{"compound": "single oxygen vacancy flanked by 2 N that substitute for 2 O, near the interface of amorphous HfO₂ on amorphous In₃GaZn₂O₈", "system": "0.5 Å into the amorphous In3GaZn2O8 from interface 1", "method": "TASK", "remark": "one site in one model; a metastable level in HSE06; the glass itself may hold the carrier; the defect moves or rebonds away from this site; a nearby site is lower; a lower state of another sort isn't counted; includes a wider rearrangement of the stack; the same calculation in HSE06 missed its lab check", "ε(+4/+3) − E_VBM, a-In₃GaZn₂O₈ [eV]": 1.46}
{"compound": "single oxygen vacancy flanked by 2 N that substitute for 2 O, near the interface of amorphous Al₂O₃ on amorphous In₃GaZn₂O₈", "system": "0.4 Å into the amorphous In3GaZn2O8 from interface 1", "method": "r2SCAN", "remark": "one site in one model; one charge is only metastable; the glass itself may hold the carrier; an unsure charge correction; the same calculation in HSE06 missed its lab check", "ε(+4/+3) − E_VBM, a-In₃GaZn₂O₈ [eV]": 1.31}